| Crystal | Space group | System | Theory | Remark | Result |
|---|---|---|---|---|---|
| zinc-blende GaP | F-43m | Ru on Ga's site, in the growth that favours it most, with chemical potentials relative to the elements of -0.64 eV for Ru and -0.34 eV for Ga | r²SCAN with HSE06 band edges | not checked against measurements | formation energy in the +1 charge state with the Fermi level at the valence band maximum 1.25 eV; formation energy in the 0 charge state with the Fermi level at the valence band maximum 2.06 eV; formation energy in the -1 charge state with the Fermi level at the valence band maximum 3.46 eV; formation energy in the -2 charge state with the Fermi level at the valence band maximum 5.57 eV; ΔH<sub>f</sub> (E<sub>F</sub> = E<sub>VBM</sub> + E<sub>g</sub>/2) 2.06 eV |
| monoclinic InAl<sub>7</sub>N<sub>8</sub> | Cm | Ir on the Al site, an ordered alloy, on the 4b site with 4 N neighbours at a mean 1.90 Å, with chemical potentials relative to the elements of -1.17 eV for Ir and -3.06 eV for Al | r²SCAN with HSE06 band edges | not checked against measurements | formation energy in the +2 charge state with the Fermi level at the valence band maximum 1.91 eV; formation energy in the +1 charge state with the Fermi level at the valence band maximum 3.31 eV; formation energy in the 0 charge state with the Fermi level at the valence band maximum 5.54 eV; formation energy in the -1 charge state with the Fermi level at the valence band maximum 8.71 eV; formation energy in the -2 charge state with the Fermi level at the valence band maximum 12.60 eV; ΔH<sub>f</sub> (E<sub>F</sub> = E<sub>VBM</sub> + E<sub>g</sub>/2) 5.54 eV |